Simulation summary

- freestanding HfO₂ membrane with (101) faces and 10 cation layers, derived from the polar oIII polymorph (Pca2_1), without surface passivation, polar axis along [001]: r²SCAN+rVV10 (remark: not checked against measurements; it may have no barrier to the lower form; only metastable) cation-plane spacing d(7–8), numbered inwards from the face at the positive end of the polarisation 1.870 angstrom, cation-plane spacing d(8–9), numbered inwards from the face at the positive end of the polarisation 1.942 angstrom, cation-plane spacing d(9–10), numbered inwards from the face at the positive end of the polarisation 1.598 angstrom
- freestanding ZrO₂ membrane with (101) faces and 8 cation layers, derived from the polar oIII polymorph (Pca2_1), ε_biaxial = -3%, bare slab, polar axis ∥ [001], +/− faces defined by as-cut P: r²SCAN+rVV10 (remark: not checked against measurements; the film left that phase as it relaxed, and what it became depends on the search) cation-plane spacing d(7–8), numbered inwards from the face at the positive end of the polarisation 1.700 angstrom
- substrate-free Hf₀.₅Zr₀.₅O₂ film 8 cation layers thick, cut parallel to the (110) plane of the monoclinic P21/c crystal, layered Hf/Zr ordering, 3 adsorbed H₂O per face, 38 Å² surface cell: r²SCAN+rVV10 (remark: not checked against measurements; sensitive to the arrangement of H) interlayer separation Δz between cation planes 7 and 8 (plane 1 on the higher-vacuum-level side) 1.564 angstrom
- free-standing α-Al₂O₃(0001) thin film (corundum, R-3c, 8 cation layers), planes indexed using lattice constants 4.8, 4.8, 13.0 Å, after adsorption of 2 HF on each face of the 20 Å² cell: r²SCAN+rVV10 (remark: not checked against measurements; sensitive to the arrangement of H) interlayer separation Δz between cation planes 7 and 8 (plane 1 on the higher-vacuum-level side) 2.049 angstrom